At the r2SCAN level, the (010) surface plane of monoclinic GaNbO4 (C2/m, #12) (terminated by GaNbO4 over GaNbO4) shows an occupied surface-state level above the bulk VBM of 0.44 eV, an E_CBM − ESS (lowest unoccupied surface state) of 0.18 eV and a mean in-plane tensile surface stress of 1.5 N/m.